{"formula": "tetragonal Ti₅GaSn₂", "sg": "I4/mcm", "xc": "r2SCAN", "D(EF) [per eV per atom]": 0.91}